Simulation summary

## ordered CaGa2.5Al1.5 (P-4m2), neutral Al antisite on the Ga site (site 3 of 4), 30-atom cell
SOGGA results
density of states within about 0.4 eV of the Fermi energy: 0.275 states/eV per atom

## GeLa4Mg3 (P4/mmm)
r²SCAN results
density of states within about 0.4 eV of the Fermi energy: 0.904 states/eV per atom

## Pt4Si4Ti3Zr (Pm), neutral vacancy on the Ti sublattice (site 1 of 3), 24-atom cell
HSE results
density of states within about 0.4 eV of the Fermi energy: 0.341 states/eV per atom

## La4SrTe5 (I4/mmm), neutral vacancy on the Te sublattice (next to 2 La and 4 Sr), 30-atom cell
GGA-PBEsol results
density of states within about 0.4 eV of the Fermi energy: 0.687 states/eV per atom

## AgCaInY (F-43m), substitutional Si impurity at the In site, 1 in 8
r²SCAN+rVV10 results
density of states within about 0.4 eV of the Fermi energy: 0.453 states/eV per atom

## W (Im-3m), substitutional Zr atom, 1 in 32
r²SCAN results
density of states within about 0.4 eV of the Fermi energy: 0.403 states/eV per atom

## Al2Cu5V (Pmmm)
r²SCAN+rVV10 results
density of states within about 0.4 eV of the Fermi energy: 0.285 states/eV per atom
largest atomic spin magnetic moment: 1.946 μ_B

## CN3Ti6 (P21/m)
DFT-LDA results
density of states within about 0.4 eV of the Fermi energy: 0.494 states/eV per atom

## Co3Hf2Mn (P63/mmc), substitutional Sc impurity at the Hf site, 1 in 12
GGA-PBEsol results
remark: not the ground state
density of states within about 0.4 eV of the Fermi energy: 1.181 states/eV per atom
spin polarization P close to the Fermi level: 1.50 %
largest atomic spin magnetic moment: 0.699 μ_B

## Al4As3BN2 (Cm)
TM results
density of states within about 0.4 eV of the Fermi energy: 0.149 states/eV per atom

## La2Ir5B4 (Fmmm), neutral Ir vacancy (site 1 of 3), 33-atom cell
HSE results
density of states within about 0.4 eV of the Fermi energy: 0.194 states/eV per atom

## MnRh6Ti5 (P2/m)
HISS results
density of states within about 0.4 eV of the Fermi energy: 0.432 states/eV per atom
spin polarization P close to the Fermi level: -0.78 %
largest atomic spin magnetic moment: 4.442 μ_B

## Ag9SrZn3 (C2/m)
GGA-PBEsol results
remark: doubtful: it relaxed to a cell whose proportions differ from the given one's by over 8%
density of states within about 0.4 eV of the Fermi energy: 0.339 states/eV per atom

## ordered Sn0.5Ge1.5C (P3m1), neutral vacancy on the Ge sublattice (site 1 of 3), 24-atom cell
r²SCAN+D3(BJ) results
density of states within about 0.4 eV of the Fermi energy: 0.205 states/eV per atom

## Co13Ga3 (Amm2), substitutional Al impurity at the Ga site (next to 11 Co and 1 Ga), 1 in 6
EV93 results
density of states within about 0.4 eV of the Fermi energy: 1.042 states/eV per atom
spin polarization P close to the Fermi level: -65.10 %
M_tot per cell: 36.75 μ_B
largest atomic spin magnetic moment: 1.704 μ_B

## AuCa3Ge2Sn3 (P31m), substitutional Na impurity at the Ca site, 1 in 9
HISS results
density of states within about 0.4 eV of the Fermi energy: 0.307 states/eV per atom

## Al2AuBaGe (I4mm)
TM results
density of states within about 0.4 eV of the Fermi energy: 0.329 states/eV per atom

## Ca2Ga4SiZn3 (C222), substitutional In impurity at the Ga site (site 2 of 3), 1 in 12
GGA-PBEsol results
density of states within about 0.4 eV of the Fermi energy: 0.253 states/eV per atom

## A15 IrMo3, substitutional Cd impurity at the Mo site, 1 in 24
r²SCAN+D3(BJ) results
density of states within about 0.4 eV of the Fermi energy: 0.917 states/eV per atom

## CoIO6Rb (P312)
r²SCAN+rVV10 results
density of states within about 0.4 eV of the Fermi energy: 0.325 states/eV per atom
spin polarization P close to the Fermi level: -95.40 %
largest atomic spin magnetic moment: 0.682 μ_B

## AlBaZn2 (R-3m), neutral vacancy on the Al sublattice, 32-atom cell
N12 results
density of states within about 0.4 eV of the Fermi energy: 0.634 states/eV per atom

## Al3La2SiZn4 (P-4m2), neutral vacancy on the Si sublattice, 40-atom cell
SG4 results
density of states within about 0.4 eV of the Fermi energy: 0.328 states/eV per atom

## Ti2C (Fd-3m), Y substituting for Ti, 3.12% Y
HSE results
density of states within about 0.4 eV of the Fermi energy: 0.359 states/eV per atom

## TiMo2Al8 (Cm), Fe substituting for Mo (next to 12 Al), 1 in 10
r²SCAN+rVV10 results
density of states within about 0.4 eV of the Fermi energy: 0.414 states/eV per atom
spin polarization P close to the Fermi level: 0.50 %
M_tot per cell: 2.243 μ_B
largest atomic spin magnetic moment: 2.334 μ_B